crystal & space group & system & functional & remark & result \\
\hline
TiMoN & P4/nmm & - & PBEsol & - & softest optical mode frequency at q = 0 (negative if unstable) 135.3 cm^-1 \\
orthorhombic Sr$_{2}$CaP$_{4}$ & Fdd2, No. 43 & - & PBEsol & doubtful & average electron effective mass 0.40 m₀ \\
BaAl2S2Se2 & Cccm & P substituting for S, 1 in 8 & mBEEF & - & total spin moment m$_{s}$ of the cell 1.001 Bohr magnetons; maximum local spin moment 0.336 Bohr magnetons \\
Ba2Pt6SiAs & R-3m & (11-20) surface, 13.4 Å film & rev-vdW-DF2 & doubtful: it includes the strain energy of another functional's geometry & specific surface energy 1.03 J m⁻² \\
triclinic In$_{5}$Ga$_{2}$P$_{7}$ & P1, No. 1 & Sn substitutional on In (SnIn) (site 3 of 5), 1 in 10 & vdW-DF & doubtful: it includes the strain energy of another functional's geometry & ΔE$_{sub}$ 1.02 eV \\
rhombohedral CsSrF$_{3}$ & R$\bar{3}$c, No. 167 & neutral interstitial Li atom (Li$_\text{i}$), 30-atom cell, from the pure elements & HSE06 & doubtful: it includes the strain energy of another functional's geometry & formation enthalpy 1.85 eV \\
rhombohedral GaGeSe & R$\bar{3}$m, No. 166 & - & LDA & without LO-TO splitting & highest optical phonon frequency at Γ 306 cm^-1 \\
monoclinic Ag$_{3}$Te$_{2}$ & P2, No. 3 & Au substitutional on Ag (AuAg) (10-fold site), 1 in 18 & PBEsol & - & density of states within about 0.4 eV of the Fermi energy 0.445 states/eV per atom \\
Ru2Rh & P-3m1 & (10-11) surface, 9.2 Å film & OFR2 & - & vacuum work function 4.82 eV \\
monoclinic Mg$_{3}$GaAlN$_{4}$ & Cc, No. 9 & neutral antisite Ga on the Al sublattice (GaAl), 36-atom cell, from the pure elements & r²SCAN & - & formation enthalpy 2.04 eV \\
hexagonal SrNi$_{2}$Mg$_{3}$ & P6/mmm, No. 191 & - & PET-OMat-S (machine-learned potential) & - & bulk modulus 49 GPa \\
orthorhombic TiIrO$_{4}$ & Pmn2$_{1}$, No. 31 & - & LDA & doubtful: it includes the strain energy of another functional's geometry & formation energy -2.34 eV atom⁻¹ \\
Zn12SbAs7O24 & P1 & - & PBEsol & doubtful & harmonic average of the effective mass of holes over crystal directions 2.913 m₀ \\
orthorhombic Ca$_{4}$NBiSe & Cmcm, No. 63 & - & HISS & - & theoretical largest energy gap near the Fermi level 1.862 eV; theoretical electronic gap between occupied and empty levels 1.862 eV \\
hexagonal Ti$_{3}$Ru$_{2}$Sn$_{3}$ & P$\bar{6}$2m, No. 189 & - & r²SCAN & - & density of states within about 0.2 eV of the Fermi energy 0.417 states/eV per atom \\
TiNb3 & Fm-3m & neutral Nb vacancy (next to 8 Nb), 32-atom cell & PBEsol & - & density of states within about 0.4 eV of the Fermi energy 1.343 states/eV per atom \\